Simulation summary

DFT (r2SCAN) run on Mn2Pd9Te (P4/mmm) finished: unsigned on-site spin magnetic moment (Mn, w/ SOC) = 4.19 Bohr magnetons, total ms (with SOC) = 10.29 μB per formula unit
DFT (r2SCAN) run on AmTaN3 (Pnma) finished: unsigned on-site spin magnetic moment (Am, w/ SOC) = 4.88 Bohr magnetons, unsigned on-site spin magnetic moment (N, w/ SOC) = 0.20 Bohr magnetons, total ms (with SOC) = 4.84 μB per formula unit
DFT (r2SCAN) run on BaPuO4(OH)·H2O (P-1) finished: unsigned on-site spin magnetic moment (Pu, w/ SOC) = 0.90 Bohr magnetons
r²SCAN+rVV10 run on K3InNp2S6 (C2/m) finished: unsigned on-site spin magnetic moment (Np, w/ SOC) = 3.45 Bohr magnetons, total ms (with SOC) = 7.74 μB per formula unit
r²SCAN+U+rVV10 run on Rb2MnSnCl6 (Fm-3m) finished: unsigned on-site spin magnetic moment (Mn, w/ SOC) = 4.43 Bohr magnetons
r²SCAN+rVV10 run on VSiTe3 (P-1) finished: unsigned on-site spin magnetic moment (V, w/ SOC) = 2.14 Bohr magnetons, total ms (with SOC) = 2.10 μB per formula unit
r²SCAN+rVV10 run on Li2NpPuBr8 (P-1) finished: unsigned on-site spin magnetic moment (Np, w/ SOC) = 3.59 Bohr magnetons, unsigned on-site spin magnetic moment (Pu, w/ SOC) = 4.63 Bohr magnetons, total ms (with SOC) = 8.74 μB per formula unit
DFT (r2SCAN) run on Rb3U2NpO9 (P-3m1) finished: unsigned on-site spin magnetic moment (U, w/ SOC) = 0.83 Bohr magnetons, unsigned on-site spin magnetic moment (Np, w/ SOC) = 1.68 Bohr magnetons
DFT (r2SCAN) run on PaTaMn2H6 (R-3m) finished: unsigned on-site spin magnetic moment (Pa, w/ SOC) = 0.34 Bohr magnetons, unsigned on-site spin magnetic moment (Mn, w/ SOC) = 0.29 Bohr magnetons
r²SCAN+rVV10 run on MnTeS4 (P2/m) finished: unsigned on-site spin magnetic moment (Mn, w/ SOC) = 2.92 Bohr magnetons
DFT (r2SCAN) run on Fe2Ni8Ir (C2/m) finished: unsigned on-site spin magnetic moment (Fe, w/ SOC) = 3.12 Bohr magnetons, unsigned on-site spin magnetic moment (Ni, w/ SOC) = 0.79 Bohr magnetons, unsigned on-site spin magnetic moment (Ir, w/ SOC) = 0.58 Bohr magnetons, total ms (with SOC) = 12.37 μB per formula unit
DFT (r2SCAN) run on UFe8Al4 (I4/mmm) finished: unsigned on-site spin magnetic moment (U, w/ SOC) = 2.30 Bohr magnetons, total ms (with SOC) = 16.02 μB per formula unit
r²SCAN+U run on Sr2VWO6 (Fm-3m) finished: unsigned on-site spin magnetic moment (V, w/ SOC) = 1.86 Bohr magnetons
DFT (r2SCAN) run on Cr5NiIr6 (Immm) finished: unsigned on-site spin magnetic moment (Ni, w/ SOC) = 0.35 Bohr magnetons
r²SCAN+U run on CrHfTaO6 (P42nm) finished: unsigned on-site spin magnetic moment (Cr, w/ SOC) = 2.45 Bohr magnetons
DFT (r2SCAN) run on Sc2InIrO8 (Cmmm) finished: unsigned on-site spin magnetic moment (Ir, w/ SOC) = 0.64 Bohr magnetons, total ms (with SOC) = 1.77 μB per formula unit
r²SCAN+rVV10 run on NaNpSn2Cl8 (P-1) finished: unsigned on-site spin magnetic moment (Np, w/ SOC) = 3.55 Bohr magnetons, total ms (with SOC) = 3.88 μB per formula unit
DFT (r2SCAN) run on Ti6PtZn5 (Cmmm) finished: unsigned on-site spin magnetic moment (Ti, w/ SOC) = 0.71 Bohr magnetons
DFT (r2SCAN) run on Yb2Co12P7 (P-6) finished: unsigned on-site spin magnetic moment (Yb, w/ SOC) = 0.21 Bohr magnetons, total ms (with SOC) = 7.80 μB per formula unit
r²SCAN+rVV10 run on CsAgBiBr6 (C2) finished: unsigned on-site spin magnetic moment (Ag, w/ SOC) = 0.32 Bohr magnetons
r²SCAN+U+rVV10 run on RbHg2MnBr8 (P-1) finished: unsigned on-site spin magnetic moment (Mn, w/ SOC) = 3.96 Bohr magnetons, total ms (with SOC) = 4.01 μB per formula unit
DFT (r2SCAN) run on VPd6Au (P4/mmm) finished: unsigned on-site spin magnetic moment (V, w/ SOC) = 1.29 Bohr magnetons
DFT (r2SCAN) run on Tl2CuMnS4 (Fddd) finished: unsigned on-site spin magnetic moment (Mn, w/ SOC) = 1.97 Bohr magnetons
DFT (r2SCAN) run on HfCo4Au (F-43m) finished: unsigned on-site spin magnetic moment (Hf, w/ SOC) = 0.36 Bohr magnetons, unsigned on-site spin magnetic moment (Co, w/ SOC) = 1.76 Bohr magnetons, total ms (with SOC) = 5.94 μB per formula unit
r²SCAN+U run on PbCdNiO4 (Imma) finished: unsigned on-site spin magnetic moment (Ni, w/ SOC) = 1.70 Bohr magnetons
DFT (r2SCAN) run on Hf6VRh5 (Pmmn) finished: unsigned on-site spin magnetic moment (V, w/ SOC) = 2.13 Bohr magnetons, total ms (with SOC) = 2.65 μB per formula unit
DFT (r2SCAN) run on V2PtGe (P4/mmm) finished: unsigned on-site spin magnetic moment (V, w/ SOC) = 1.48 Bohr magnetons
DFT (r2SCAN) run on KPuN2 (R-3m) finished: unsigned on-site spin magnetic moment (Pu, w/ SOC) = 2.98 Bohr magnetons, unsigned on-site spin magnetic moment (N, w/ SOC) = 0.30 Bohr magnetons, total ms (with SOC) = 2.85 μB per formula unit
DFT (r2SCAN) run on Ba4AmO5 (I4) finished: unsigned on-site spin magnetic moment (Am, w/ SOC) = 5.44 Bohr magnetons
DFT (r2SCAN) run on TlCu(SeO4)2 (R-3) finished: unsigned on-site spin magnetic moment (Cu, w/ SOC) = 1.05 Bohr magnetons, total ms (with SOC) = 2.00 μB per formula unit
r²SCAN+rVV10 run on Rb4Np3S10 (I4/mmm) finished: unsigned on-site spin magnetic moment (S, w/ SOC) = 0.15 Bohr magnetons, total ms (with SOC) = 4.70 μB per formula unit
r²SCAN+rVV10 run on Cs3Pu2Cl8 (P-1) finished: unsigned on-site spin magnetic moment (Pu, w/ SOC) = 4.92 Bohr magnetons, total ms (with SOC) = 10.73 μB per formula unit